hybrid DFT (HSE06) predicts that Mg on Sn's site in rutile SnO2 [P42/mnm] (charge -1, spin 1/2, about Cs symmetry, nucleus: Mg with 6 O at 2.02 to 2.20 Å, part of the defect, 2.2 Å from the atom with the most spin) has a ²⁵Mg nuclear quadrupole coupling constant of 4.92 MHz, an electric field gradient asymmetry parameter of 0.06, a N↑ − N↓ in the atom's Voronoi cell of -0.004 electrons, an integrated s spin density inside the atomic PAW sphere of -0.001 electrons, a local p-channel spin population (PAW-sphere projection) of -0.001 electrons and a Nd↑ − Nd↓ in the atom's PAW sphere of -0.001 electrons. r2SCAN on HSE06 geometries predicts that substitutional magnesium on the silicon site in 4H-silicon carbide (4H polytype, charge 0, spin 1, on the quasi-cubic site of Si, about Cs symmetry, nucleus: Mg with 4 C at 2.06 to 2.15 Å, part of the defect, 2.15 Å from the atom with the most spin) has a ²⁵Mg nuclear quadrupole coupling constant of -12.8 MHz and a N↑ − N↓ in the atom's Voronoi cell of 0.093 electrons. PBEsol on HSE06 geometries predicts that a pair made of a magnesium vacancy and an oxygen vacancy in MgO (magnesium oxide) (charge +1, spin 1/2, about C4v symmetry, nucleus: Mg with 6 O at 2.06 to 2.15 Å, 2.15 Å from the atom with the most spin, mean of 4 alike) has a ²⁵Mg nuclear quadrupole coupling constant of 1.07 MHz and a N↑ − N↓ in the atom's Voronoi cell of -0.004 electrons. hybrid DFT (HSE06) gives substitutional magnesium on the gallium site in β-gallium(III) oxide (charge +1, spin 1, on the Ga site with 6 O at a mean 2.00 Å, about C1 symmetry, nucleus: Mg with 6 O at 1.99 to 2.15 Å, part of the defect, 2.15 Å from the atom with the most spin) a ²⁵Mg nuclear quadrupole coupling constant of 5.78 MHz, an electric field gradient asymmetry parameter of 0.67, a N↑ − N↓ in the atom's Voronoi cell of -0.006 electrons, an integrated s spin density inside the atomic PAW sphere of -0.001 electrons, a local p-channel spin population (PAW-sphere projection) of -0.002 electrons and a Nd↑ − Nd↓ in the atom's PAW sphere of -0.001 electrons. r2SCAN on HSE06 geometries gives a pair made of substitutional magnesium on the zinc site and a zinc vacancy in ZnO (zinc oxide) (charge 0, spin 1, about C1 symmetry, nucleus: Mg with 4 O at 1.89 to 1.98 Å, part of the defect, 3.33 Å from the atom with the most spin) a ²⁵Mg nuclear quadrupole coupling constant of -6.02 MHz and a N↑ − N↓ in the atom's Voronoi cell of -0.001 electrons. PBEsol on HSE06 geometries predicts that Mg on Si's site next to a vacancy of O in alpha-quartz SiO2 [P3221] (charge +1, spin 1/2, about C1 symmetry, nucleus: Mg with 3 O at 1.80 to 1.96 Å, part of the defect, 1.96 Å from the atom with the most spin) (remark: HSE06, which gave the structure, may spread the hole too far) has a ²⁵Mg nuclear quadrupole coupling constant of -31.8 MHz and a N↑ − N↓ in the atom's Voronoi cell of -0.007 electrons. hybrid DFT (HSE06) gives a pair made of substitutional magnesium on the indium site and an indium vacancy in bixbyite indium(III) oxide [Ia-3, No. 206] (charge 0, spin 1, on the In site with 6 O at a mean 2.18 Å and the In site with 6 O at a mean 2.19 Å, about C1 symmetry, nucleus: Mg with 5 O at 2.00 to 2.16 Å, part of the defect, 2.84 Å from the atom with the most spin) a ²⁵Mg nuclear quadrupole coupling constant of 9.24 MHz, an electric field gradient asymmetry parameter of 0.15 and a N↑ − N↓ in the atom's Voronoi cell of 0.002 electrons. r2SCAN on HSE06 geometries gives Mg on Ti's site in rutile TiO2 [P42/mnm] (charge -1, spin 1/2, about Cs symmetry, nucleus: Mg with 6 O at 2.03 to 2.08 Å, part of the defect, 2.08 Å from the atom with the most spin) (remark: this charge is never the stable one) a ²⁵Mg nuclear quadrupole coupling constant of 2.42 MHz and a N↑ − N↓ in the atom's Voronoi cell of -0.004 electrons. DD-PBE0 on HSE06 geometries gives a substitutional magnesium dopant in Si (silicon) (charge -1, spin 1/2, about C3v symmetry, nucleus: Mg with 4 Si at 2.49 to 2.66 Å, part of the defect, 2.66 Å from the atom with the most spin) a ²⁵Mg nuclear quadrupole coupling constant of 13.3 MHz and a N↑ − N↓ in the atom's Voronoi cell of 0.102 electrons. PBEsol on HSE06 geometries predicts that substitutional magnesium on the silicon site in beta-silicon nitride [P6_3/m, No. 176] (charge 0, spin 1, about Cs symmetry, nucleus: Mg with 4 N at 1.91 to 2.02 Å, part of the defect, 1.98 Å from the atom with the most spin) (remark: the sign means little, as η is near 1) has a ²⁵Mg nuclear quadrupole coupling constant of -8.63 MHz. DD-PBE0 on HSE06 geometries predicts that a pair made of substitutional magnesium on the hafnium site and an oxygen vacancy in baddeleyite-type hafnia (charge -1, spin 1/2, on the O site with 3 Hf at a mean 2.08 Å, about C1 symmetry, nucleus: Mg with 6 O at 2.03 to 2.33 Å, part of the defect, 4.15 Å from the atom with the most spin) has a ²⁵Mg nuclear quadrupole coupling constant of 7.96 MHz and a N↑ − N↓ in the atom's Voronoi cell of 0.068 electrons. r2SCAN on HSE06 geometries predicts that substitutional magnesium on the aluminum site in AlN (aluminum nitride) (charge 0, spin 1/2, about C3v symmetry, nucleus: Mg with 4 N at 1.99 to 2.25 Å, part of the defect, 2.25 Å from the atom with the most spin) has a ²⁵Mg nuclear quadrupole coupling constant of 21.0 MHz and a N↑ − N↓ in the atom's Voronoi cell of 0.019 electrons.